DFT results

[harmonic transition-state theory on rev-vdW-DF2] reaction Ti(N(CH3)2)3(Cp)* + H* → Ti(N(CH3)2)3* + CpH* on N/Ti-terminated TiN(100) (remark: this method missed its lab check on barriers; the path may rise further; a lower path, on which other bonds change too, may exist; only an estimate, as no saddle converged): log10(kf/s⁻¹) at 200 °C, per site at unit coverages = -5.6, log10(kf/s⁻¹) at 300 °C, per site at unit coverages = -2.2, log10(kf/s⁻¹) at 400 °C, per site at unit coverages = 0.2, log10 of the site-normalized backward rate constant in s⁻¹ at unit coverages, 300 °C = -11.2
[harmonic transition-state theory on RPBE//rev-vdW-DF2] CH2NH2(a) → CH2(a) + NH2(a) on the tungsten (110) surface: log₁₀ of the forward rate constant kf (s⁻¹) at 200 °C = 6.2, log₁₀ of the forward rate constant kf (s⁻¹) at 300 °C = 7.5, log₁₀ of the forward rate constant kf (s⁻¹) at 400 °C = 8.4, log10 of the site-normalized backward rate constant in s⁻¹ at unit coverages, 300 °C = -2.5
[harmonic transition-state theory on RPBE//rev-vdW-DF2] Ru(OH)* + H* -> Ru* + H2O* on ruthenium(0001) (remark: the saddle is only one stage's, and another may be higher; DFT didn't follow the whole path): log10(kf/s⁻¹) at 200 °C, per site at unit coverages = -4.4, log10(kf/s⁻¹) at 300 °C, per site at unit coverages = -1.3, log10(kf/s⁻¹) at 400 °C, per site at unit coverages = 0.9, log10 of the site-normalized backward rate constant in s⁻¹ at unit coverages, 300 °C = 7.9
[harmonic transition-state theory on RPBE//rev-vdW-DF2] H2O2(a) → OOH(a) + H(a) on the Rh(111) facet (remark: only an estimate, as no saddle converged; further bonds break past the saddle): log₁₀ of the forward rate constant kf (s⁻¹) at 200 °C = 6.5, log₁₀ of the forward rate constant kf (s⁻¹) at 300 °C = 7.4, log₁₀ of the forward rate constant kf (s⁻¹) at 400 °C = 8.1, common logarithm of the reaction probability per molecule striking the surface from the gas at 300 °C = -7.6
[harmonic transition-state theory on RPBE//rev-vdW-DF2] bond cleavage in adsorbed SiClN(CH3)2 yielding SiN(CH3)2* + Cl* on the Mo/Si termination of tetragonal MoSi2(110): log₁₀ of the forward rate constant kf (s⁻¹) at 200 °C = 10.9, log₁₀ of the forward rate constant kf (s⁻¹) at 300 °C = 11.5, log₁₀ of the forward rate constant kf (s⁻¹) at 400 °C = 11.9, log10 of the site-normalized backward rate constant in s⁻¹ at unit coverages, 300 °C = 12.0
[harmonic transition-state theory on optB88-vdW//rev-vdW-DF2] CCHCHC(a) → CCHCC(a) + H(a) on the Mo(110) facet (remark: the same calculation in rev-vdW-DF2 missed its lab check on barriers): log₁₀ of the forward rate constant kf (s⁻¹) at 200 °C = 3.0, log₁₀ of the forward rate constant kf (s⁻¹) at 300 °C = 4.8, log₁₀ of the forward rate constant kf (s⁻¹) at 400 °C = 6.0, log10 of the site-normalized backward rate constant in s⁻¹ at unit coverages, 300 °C = 4.1
[harmonic transition-state theory on optB88-vdW//rev-vdW-DF2] the reaction SiCl3N(C(CH3)(NCH(CH3)2))(CH(CH3)2)* → iPr-amd* + SiCl3* on Si-terminated CoSi2(111), iPr-amd: N,N'-diisopropylacetamidinate (remark: the same calculation in rev-vdW-DF2 missed its lab check on barriers; a lower, chelated state may have been missed; a lower path, on which other bonds change too, may exist): log₁₀ of the forward rate constant kf (s⁻¹) at 200 °C = -11.6, log₁₀ of the forward rate constant kf (s⁻¹) at 300 °C = -7.6, log₁₀ of the forward rate constant kf (s⁻¹) at 400 °C = -4.7
[harmonic transition-state theory on optB88-vdW//rev-vdW-DF2] AlH(CH3)2* → AlH(CH3)* + CH3* on CH3-precovered, Al-terminated θ-CuAl2(001) (6.8 CH3/nm²), supercell area of 1.46 nm² (remark: the same calculation in rev-vdW-DF2 missed its lab check on clean surfaces' barriers; the surface itself rearranges; the layer rearranges into a higher form than its reference, and a lower one may exist; the saddle has no imaginary mode on a rigid slab): log₁₀ of the forward rate constant kf (s⁻¹) at 200 °C = 6.0, log₁₀ of the forward rate constant kf (s⁻¹) at 300 °C = 7.1, log₁₀ of the forward rate constant kf (s⁻¹) at 400 °C = 8.0, log10 of the site-normalized backward rate constant in s⁻¹ at unit coverages, 300 °C = 9.4
[harmonic transition-state theory on RPBE//rev-vdW-DF2] the reaction AlClI* → AlI* + Cl* on Al/Co-terminated CoAl(110) (remark: a bond is so stretched that an adsorbate may be little more than its pieces; the barrier may be far too high, as the path may not begin at the reactant's lowest pose): log₁₀ of the forward rate constant kf (s⁻¹) at 200 °C = 2.7, log₁₀ of the forward rate constant kf (s⁻¹) at 300 °C = 4.4, log₁₀ of the forward rate constant kf (s⁻¹) at 400 °C = 5.6
[harmonic transition-state theory on r²SCAN+rVV10//rev-vdW-DF2] the reaction Al(CH3)2Cl* → Al(CH3)Cl* + CH3* on Al/Ni-terminated NiAl(110) precovered with 12.8 Al per nm², 0.94 nm² cell (remark: the same calculation in rev-vdW-DF2 missed its lab check on clean surfaces' barriers; may be too fast, as any rise to the separated fragments isn't counted): log₁₀ of the forward rate constant kf (s⁻¹) at 200 °C = 10.7, log₁₀ of the forward rate constant kf (s⁻¹) at 300 °C = 11.0, log₁₀ of the forward rate constant kf (s⁻¹) at 400 °C = 11.2, common logarithm of the reaction probability per molecule striking the surface from the gas at 300 °C = 0.0
[harmonic transition-state theory on optB88-vdW//rev-vdW-DF2] reaction CN* → C* + N* on Si-terminated ZrSi2(021) (axes c < a < b) (remark: the same calculation in rev-vdW-DF2 missed its lab check on barriers): log₁₀ of the forward rate constant kf (s⁻¹) at 200 °C = -3.5, log₁₀ of the forward rate constant kf (s⁻¹) at 300 °C = -0.8, log₁₀ of the forward rate constant kf (s⁻¹) at 400 °C = 1.2, log10 of the site-normalized backward rate constant in s⁻¹ at unit coverages, 300 °C = -8.6
[harmonic transition-state theory on RPBE//rev-vdW-DF2] IrO(CH2CHCHCH2)(a) → Ir(CH2CHCHCH2)(a) + O(a) on the Ir(211) facet (remark: the barrier may be far too high, as the path may not begin at the reactant's lowest pose): log₁₀ of the forward rate constant kf (s⁻¹) at 200 °C = 5.4, log₁₀ of the forward rate constant kf (s⁻¹) at 300 °C = 6.8, log₁₀ of the forward rate constant kf (s⁻¹) at 400 °C = 7.7, log10 of the site-normalized backward rate constant in s⁻¹ at unit coverages, 300 °C = -0.2
[harmonic transition-state theory on RPBE//rev-vdW-DF2] the reaction CH3C(CH2)NC(CH2)N* → CH3CCH2* + CH2C(N)N* on Ni/Si-terminated NiSi(111): log₁₀ of the forward rate constant kf (s⁻¹) at 200 °C = 0.6, log₁₀ of the forward rate constant kf (s⁻¹) at 300 °C = 2.9, log₁₀ of the forward rate constant kf (s⁻¹) at 400 °C = 4.6, log10 of the site-normalized backward rate constant in s⁻¹ at unit coverages, 300 °C = -5.4
[harmonic transition-state theory on RPBE//rev-vdW-DF2] reaction Mo((CH3)3CN)2(N(CH3)2)2* → Mo(CH3C(CH2)(CH3)N)((CH3)3CN)(N(CH3)2)2* + H* on Si-terminated Mo3Si(110) (remark: the reactant is unbound in this method, so this means little): log₁₀ of the forward rate constant kf (s⁻¹) at 200 °C = -2.5, log₁₀ of the forward rate constant kf (s⁻¹) at 300 °C = 0.2, log₁₀ of the forward rate constant kf (s⁻¹) at 400 °C = 2.2
[harmonic transition-state theory on optB88-vdW//rev-vdW-DF2] the reaction CH2CCHC(CH2)O* → CH2CCHCCH2* + O* on Si-terminated PtSi(011) (axes b < a < c) (remark: the same calculation in rev-vdW-DF2 missed its lab check on barriers): log₁₀ of the forward rate constant kf (s⁻¹) at 200 °C = -3.6, log₁₀ of the forward rate constant kf (s⁻¹) at 300 °C = -0.6, log₁₀ of the forward rate constant kf (s⁻¹) at 400 °C = 1.6